rhombohedral Ga₃O₃(PO₄) (R3m), Ga interstitial, under the most favorable growth conditions for the defect by r2SCAN with HSE06 band edges (remark: further charges may be stable) -> formation energy with Fermi level in mid gap 1.41 eV
tetragonal SrMg₃TiN₄ (I4₁/a), substitutional Nb on the Ti site, under the most favorable growth conditions for the defect by r2SCAN with HSE06 band edges -> formation energy with Fermi level in mid gap -0.65 eV
tetragonal SrMg₃SiN₄ (I4₁/a), substitutional Eu on the Sr site, under the most favorable growth conditions for the defect by r2SCAN with HSE06 band edges -> formation energy with Fermi level in mid gap 0.04 eV
ErMoO4Cl (C2/m), Nb on Mo's site, in the growth that favours it most by r2SCAN with HSE06 band edges (remark: further charges may be stable) -> formation energy with Fermi level in mid gap 1.67 eV
rock-salt calcium sulphide, substitutional Mn on the Ca site, under the most favorable growth conditions for the defect by r2SCAN with HSE06 band edges -> formation energy with Fermi level in mid gap 0.50 eV
orthorhombic CsNaTiO₃ (Cmcm), Ti antisite on the Na site, under the most favorable growth conditions for the defect by r2SCAN with HSE06 band edges -> formation energy with Fermi level in mid gap -1.41 eV
cubic scandium trifluoride (ScF₃) (Pm-3m), F interstitial, under the most favorable growth conditions for the defect by r2SCAN with HSE06 band edges -> formation energy with Fermi level in mid gap -0.12 eV
monoclinic Cu₂CdSnTeSe₃ (Cm), substitutional Mn on the Sn site, under the most favorable growth conditions for the defect by r2SCAN+rVV10 with HSE06 band edges (remark: further charges may be stable) -> formation energy with Fermi level in mid gap 1.03 eV
monoclinic Sr₂InTaO₆ (P2₁/c), substitutional Ti on the Ta site, under the most favorable growth conditions for the defect by r2SCAN with HSE06 band edges (remark: further charges may be stable) -> formation energy with Fermi level in mid gap -0.24 eV
orthorhombic ordered Sn₀.₅Ge₀.₅O₂ (Cmmm), substitutional Cl on the O site, Wyckoff 4i, x = 0, y = 0.32, z = 0, growth conditions giving the defect its lowest formation energy by r2SCAN with HSE06 band edges (remark: further charges may be stable) -> formation energy with Fermi level in mid gap 1.32 eV
orthorhombic C2A (Ca₂Al₂O₅) (Fmmm), substitutional Gd on the Ca site, under the most favorable growth conditions for the defect by r2SCAN with HSE06 band edges -> formation energy with Fermi level in mid gap -0.81 eV
tetragonal BaZrN₂ (P4/nmm), substitutional La on the Ba site, under the most favorable growth conditions for the defect by r2SCAN with HSE06 band edges (remark: further charges may be stable) -> formation energy with Fermi level in mid gap -0.58 eV
Bi2W2O9 (Pbcn), W on Bi's site, in the growth that favours it most by r2SCAN with HSE06 band edges (remark: further charges may be stable) -> formation energy with Fermi level in mid gap -0.46 eV
orthorhombic Ga₄SnO₇ (Pmn2₁), substitutional Nd on the Sn site, under the most favorable growth conditions for the defect by r2SCAN with HSE06 band edges (remark: further charges may be stable) -> formation energy with Fermi level in mid gap 0.63 eV
orthorhombic dibarium silicate (Pnma), substitutional Cl on the O site, growth environment most conducive to this defect, lattice site 4c (0.19, 0.25, 0.43) by r2SCAN with HSE06 band edges (remark: further charges may be stable) -> formation energy with Fermi level in mid gap 1.90 eV
tetragonal TbBi₂O₄Br (P4/mmm), substitutional F on the O site, under the most favorable growth conditions for the defect by r2SCAN with HSE06 band edges -> formation energy with Fermi level in mid gap -0.51 eV